r2SCAN meta-GGA run on orthorhombic perovskite BaTiO3, +3% [010]/[100] shear strain (remark: doubtful) finished: harmonic mean of the directional hole effective masses = 1.278 m₀
r2SCAN meta-GGA run on tetragonal PbTiO3 (P4mm), +0.75% shear strain between [110] and [001] finished: harmonic mean of the directional hole effective masses = 0.540 m₀, E(ε) − E(0) = 0.120 meV per atom, stress in shear = 0.386 GPa
r2SCAN meta-GGA run on Mg2HgZn2S5 (I-4m2) finished: harmonic mean of the directional hole effective masses = 0.635 m₀
TASK run on As4S2TeSeCl4 (Cm) finished: harmonic mean of the directional hole effective masses = 1.553 m₀
r2SCAN+D3(BJ) run on C9H14Br6N2O4 (P21), on the lattice of C9H14Cl6N2O4 (remark: doubtful) finished: harmonic mean of the directional hole effective masses = 6.377 m₀
LMBJ run on KBaTeF (P4/nmm) (remark: doubtful) finished: harmonic mean of the directional hole effective masses = 1.420 m₀
DFT (PBEsol) run on Mg3GaN3 (P63/mmc) (remark: doubtful: the gap is so narrow that the bands may be inverted) finished: harmonic mean of the directional hole effective masses = 0.630 m₀
r2SCAN+D3(BJ) run on C7H7NO2S4 (P21/c), at 1 GPa (remark: doubtful) finished: harmonic mean of the directional hole effective masses = 4.649 m₀
r2SCAN meta-GGA run on B2PN (Amm2) finished: harmonic mean of the directional hole effective masses = 0.608 m₀, median optical transition energy E_med = 3.960 eV
DFT (PBEsol) run on Cs3NaSe4 (Immm) finished: harmonic mean of the directional hole effective masses = 0.989 m₀
DFT (PBEsol) run on BaSe (Pm-3m) finished: harmonic mean of the directional hole effective masses = 0.340 m₀
PBEsol+D3 run on CO2 phase III, uniaxial strain ε = -2.4% along [100] finished: harmonic mean of the directional hole effective masses = 2.507 m₀
OFR2 run on NaH3NBr (P21) finished: harmonic mean of the directional hole effective masses = 3.172 m₀
r2SCAN meta-GGA run on InB6As7 (R3) finished: harmonic mean of the directional hole effective masses = 0.230 m₀, polycrystalline shear modulus in the Voigt-Reuss-Hill approximation = 101.6 GPa, aggregate Young's modulus Y (VRH) = 237.8 GPa, elastic tensor component C11 = 262.5 GPa, elastic tensor component C12 = 50.32 GPa
r2SCAN meta-GGA run on Li2BaAsP (I4mm) finished: harmonic mean of the directional hole effective masses = 0.461 m₀
r2SCAN meta-GGA run on Mg2Cd4Se2S3Te (Cm), +3.6% [100]/[010] shear strain finished: harmonic mean of the directional hole effective masses = 0.459 m₀, E(ε) − E(0) = 2.131 meV per atom, stress in shear = 0.696 GPa
r2SCAN meta-GGA run on MgIn2HfO6 (R-3), uniaxial strain ε = -0.5% along [1-100] (remark: doubtful) finished: harmonic mean of the directional hole effective masses = 1.641 m₀
r2SCAN meta-GGA run on Y2GaAlN4 (C2/m) finished: harmonic mean of the directional hole effective masses = 0.564 m₀
MS2 run on CaRhO6Br (P312), with the lattice vectors of SrRhO6Br finished: harmonic mean of the directional hole effective masses = 1.987 m₀
DFT-LDA run on fcc Ar (remark: doubtful) finished: harmonic mean of the directional hole effective masses = 3.368 m₀
DFT (PBEsol) run on RbNaMnH6 (F-43m) (remark: doubtful) finished: harmonic mean of the directional hole effective masses = 1.740 m₀
DFT (PBEsol) run on Mg2Pb3SSe4 (R3m) finished: harmonic mean of the directional hole effective masses = 0.991 m₀
vdW-DF3-opt2 run on Al6Si5 (R-3c), at 5 GPa finished: harmonic mean of the directional hole effective masses = 0.357 m₀
WC run on Al6N5P (R3) finished: harmonic mean of the directional hole effective masses = 0.861 m₀